Calculated properties

1. sapphire (Al₂O₃), silicon-silicon pair (Si(Al)–Si(Al)), charge -1, spin 1/2, about C3 symmetry, nucleus: Al with 6 O at 1.84 to 2.01 Å, 4.37 Å from the atom with the most spin, mean of 3 alike: DD-PBE0 on HSE06 geometries (remark: this charge is never the stable one) quadrupole coupling constant C_Q(²⁷Al) 3.16 MHz, local spin population from Voronoi analysis 0.002 electrons
2. w-AlN, vacancy-calcium pair (V(N)–Ca(Al)), charge +1, spin 1/2, about Cs symmetry, nucleus: Al with 4 N at 1.85 to 1.91 Å, 2.94 Å from the atom with the most spin, mean of 2 alike: r2SCAN on HSE06 geometries quadrupole coupling constant C_Q(²⁷Al) -3.84 MHz, local spin population from Voronoi analysis 0.004 electrons